DFT results

Crystal  Case  Method  Remark  Result
m-HfO₂(001), clean surface  etch step SF6(g) → 2 F (each on 2 Hf) + SF4 (on 1 O), with the surface's O-Hf formed, and Hf-O parted (SF6 breaking its S-F bond), periodic surface cell, 1.06 nm² in area  r2SCAN+rVV10  not checked against measurements; the surface is metastable, as it has a lower form  activation barrier (from the adsorbed state) 1.09 eV; transition-state energy (relative to the separated reactants) 0.64 eV; reverse barrier 4.30 eV; overall barrier (largest rise from any state to a later one) 1.09 eV
InAlP₂ (P-4m2) with Se replacing 6.25% of the P atoms, i.e. 1.4×10²¹ Se atoms per cm³  ordered alloy, neutral dopants in a periodic supercell, undoped r2SCAN lattice parameters, without SOC  r²SCAN  not checked against measurements  energy of the conduction valley at 0.21 of the way from Γ to Z relative to the band edge (undoped host) 0.133 eV; change on doping in the energy of the conduction valley at 0.21 of the way from Γ to Z relative to the band edge -0.011 eV; energy of the conduction valley at R relative to the band edge (undoped host) 0.264 eV; change on doping in the energy of the conduction valley at R relative to the band edge -0.039 eV
amorphous 4:2:3 indium-gallium-zinc oxide  O atom (neighbours Ga at 1.90 Å (which has 4 O), Zn at 2.06 Å (4 O), In at 2.10 Å (4 O), In at 2.29 Å (5 O); 2.2 Å from the defect) at an O vacancy (charge +2; the missing O was bonded to 2 In, 1 Ga and 1 Zn; nearest metals In at 2.1 Å, Zn at 2.3 Å, Ga at 2.5 Å, In at 2.7 Å and In at 3.4 Å), broadening of 1 eV, energy axis shifted so the ZnO peak matches experiment  r2SCAN with a full core hole  such values missed their lab check; a learned potential made the glass  onset of the O K-edge absorption (where the cross-section reaches 0.25 Mb) 532.04 eV; centroid of the O K-edge absorption (over 528 to 548 eV) 538.44 eV; peak energy of the O K-edge absorption (1st of 4 peaks) 534.0 eV; peak energy of the O K-edge absorption (2nd of 4 peaks) 536.7 eV; peak energy of the O K-edge absorption (3rd of 4 peaks) 539.5 eV; peak energy of the O K-edge absorption (4th of 4 peaks) 542.6 eV
amorphous In-Zn oxide (In:Zn = 1:1)  Zn atom (bonded to 4 O; 2.31 Å from the defect) at interstitial H (charge +1; as a hydroxyl; nearest metals Zn at 2.3 Å, Zn at 2.3 Å, Zn at 2.6 Å, Zn at 2.9 Å and In at 3.0 Å)  HSE06 on r2SCAN geometries  such values missed their lab check; a learned potential made the glass  quadrupole coupling C_Q of ⁶⁷Zn -21.0 MHz
reaction SiH₂Cl₂* → SiH₂Cl* + Cl* on Si-terminated Mo₃Si(110) precovered with 8.9 Cl per nm²  slab area 1.35 × 10⁻¹⁴ cm² per cell  RPBE//rev-vdW-DF2  not checked against measurements; it may split as it lands; the layer rearranges into a higher form than its reference, and a lower one may exist  reaction energy (each species adsorbed separately) 3.41 eV
gallium on the silicon site near the interface of Si₃N₄ on polar-face Al₀.₂₅Ga₀.₇₅N  2.8 Å into the amorphous Si3N4 from interface 2, the N face, (000-1), of Al0.25Ga0.75N against Si3N4, at a site bonded to 4 N  HSE06  one site in one model; one charge is only metastable; the glass itself may hold the carrier; not converged with the cell's size; this method missed its lab check  transition level above valence band of amorphous Si3N4 (-2/-3) 3.67 eV; transition level below conduction band of amorphous Si3N4 (-2/-3) 0.78 eV
β-Si3N4(0001) with 6.0 NH2 and 6.0 NH per nm²  etch step (*N)2SiF2 + HF(g) + H2O(g) → (*N)SiF3 + *NH + H2O(g) (HF breaking the Si-N back bond, with H2O as the proton's relay; once the site has reacted with 1 HF; the site also has a dative bond to *NH2), 1.50 nm² cell  ωB97M-V//r2SCAN+rVV10  not checked against measurements; other bonds change too  reaction energy (from the separated reactants to the separated products, at the best site found) -1.59 eV
single interstitial Hf atom in a-Ti₃₅Al₁₅N₅₀  geometry-optimized from the largest cavities, site average  RPBE on r2SCAN geometries  not checked against measurements; a learned potential made the glass; an estimate, as the glass settled further at some sites  solution energy (against bulk Hf) -0.82 eV